## NiHCl(ads) → NiCl(ads) + H(ads) on NiAl(110) with mixed Al/Ni termination
harmonic transition-state theory on optB88-vdW//rev-vdW-DF2 results
remark: the same calculation in rev-vdW-DF2 missed its lab check on barriers
log10 of the forward rate constant in s⁻¹ (200 °C): 10.4
log10 of the forward rate constant in s⁻¹ (300 °C): 10.9
log10 of the forward rate constant in s⁻¹ (400 °C): 11.3
log10 of the backward rate constant in s⁻¹ (300 °C, per site at unit coverages): 11.6

## reaction of adsorbed HCOOH with adsorbed F to give adsorbed HCOO and adsorbed HF on Mo(110) pre-covered with 7.1 F atoms per nm², 1.12 nm² cell
harmonic transition-state theory on rev-vdW-DF2 results
remark: this method missed its lab check on clean surfaces' barriers; the layer rearranges into a higher form than its reference, and a lower one may exist
log10 of the forward rate constant in s⁻¹ (200 °C, per site at unit coverages): 9.2
log10 of the forward rate constant in s⁻¹ (300 °C, per site at unit coverages): 9.8
log10 of the forward rate constant in s⁻¹ (400 °C, per site at unit coverages): 10.2

## the reaction Al(Cp)* → Al* + (Cp)* on Al-terminated θ-CuAl2(001)
harmonic transition-state theory on rev-vdW-DF2 results
remark: this method missed its lab check on barriers; no saddle was found on the path
log10 of the forward rate constant in s⁻¹ (200 °C): 6.2
log10 of the forward rate constant in s⁻¹ (300 °C): 7.3
log10 of the forward rate constant in s⁻¹ (400 °C): 8.0
log10 of the backward rate constant in s⁻¹ (300 °C, per site at unit coverages): 4.0
log10 of the reaction probability per collision from the gas (300 °C): 0.0

## BN_ads → B_ads + N_ads on CoAl(110), Al/Co-terminated
harmonic transition-state theory on r2SCAN+rVV10//rev-vdW-DF2 results
remark: the same calculation in rev-vdW-DF2 missed its lab check on barriers; the slab's lower magnetic state isn't used
log10 of the forward rate constant in s⁻¹ (200 °C): -2.0
log10 of the forward rate constant in s⁻¹ (300 °C): 0.7
log10 of the forward rate constant in s⁻¹ (400 °C): 2.5
log10 of the backward rate constant in s⁻¹ (300 °C, per site at unit coverages): 0.6

## the reaction AlH2F* → AlHF* + H* on Al/Ir-terminated IrAl(110)
harmonic transition-state theory on r2SCAN+rVV10//rev-vdW-DF2 results
remark: the same calculation in rev-vdW-DF2 missed its lab check on barriers; a bond is so stretched that an adsorbate may be little more than its pieces
log10 of the forward rate constant in s⁻¹ (200 °C): 12.6
log10 of the forward rate constant in s⁻¹ (300 °C): 12.8
log10 of the forward rate constant in s⁻¹ (400 °C): 13.0
log10 of the backward rate constant in s⁻¹ (300 °C, per site at unit coverages): 10.2

## reaction HI* → H* + I* on Mo/N-terminated β-Mo2N(001)
harmonic transition-state theory on r2SCAN+rVV10//rev-vdW-DF2 results
remark: the same calculation in rev-vdW-DF2 missed its lab check on barriers
log10 of the forward rate constant in s⁻¹ (200 °C): 11.9
log10 of the forward rate constant in s⁻¹ (300 °C): 12.1
log10 of the forward rate constant in s⁻¹ (400 °C): 12.2
log10 of the backward rate constant in s⁻¹ (300 °C, per site at unit coverages): -9.6
log10 of the reaction probability per collision from the gas (300 °C): 0.0

## CH$_{3}$C(CH)CH$_{3}$* → CH$_{3}$C(C)CH$_{3}$* + H* on W(110)
harmonic transition-state theory on RPBE//rev-vdW-DF2 results
log10 of the forward rate constant in s⁻¹ (200 °C): 10.9
log10 of the forward rate constant in s⁻¹ (300 °C): 11.4
log10 of the forward rate constant in s⁻¹ (400 °C): 11.7
log10 of the backward rate constant in s⁻¹ (300 °C, per site at unit coverages): 4.9

## reaction CHC* → CH* + C* on Ru(0001) precovered with 3.9 CN per nm², 1.02 nm² cell
harmonic transition-state theory on optB88-vdW//rev-vdW-DF2 results
remark: the same calculation in rev-vdW-DF2 missed its lab check on clean surfaces' barriers
log10 of the forward rate constant in s⁻¹ (200 °C): 2.2
log10 of the forward rate constant in s⁻¹ (300 °C): 4.1
log10 of the forward rate constant in s⁻¹ (400 °C): 5.4
log10 of the backward rate constant in s⁻¹ (300 °C, per site at unit coverages): 3.3